First-principles data

Calculations on the gas-phase oxidative addition of NH$_3$ to RhH(PF$_3$)$_3$ to form RhH$_2$(NH$_2$)(PF$_3$)$_3$ with ωB97X-D3(BJ) (remark: a species has a lower, rearranged form; a species is a high-lying triplet, not what would really form) yield a Hirshfeld charge on the Rh in the product of 0.04 e.
With ωB97X-D3(BJ), we obtain for the oxidative addition [Rh(Me-amd)(CO)$_2$] + CH$_3$OH → [RhH(Me-amd)(CH$_3$O)(CO)$_2$] in the gas phase (Me-amd: N,N'-dimethylacetamidinate) (remark: a species has a lower, rearranged form) a Hirshfeld charge on the Rh in the product of 0.42 e.